First-principles data

At the r²SCAN level, triclinic Bi₈IrO₂₈Si₇ (P1, triclinic) shows an enthalpy of formation of -2.1 eV per atom.
At the the study of a defect in HSE06 (with r²SCAN+rVV10's lattice and size correction) level, a vacancy on the magnesium sublattice (V_Mg) in rhombohedral Mg₂SSe (R-3m, rhombohedral) shows a donor ionisation energy EC − ED calculated with HSE06 of 2.39 eV.
According to r²SCAN, hexagonal Cu₇₂PbSi₂₃ (P-6m2, hexagonal) has a volume of 12 Å³/atom.
According to r²SCAN, MgGa2SiN4 (Pmn21) has an electronic part of the relative permittivity at the r²SCAN level of 4.70.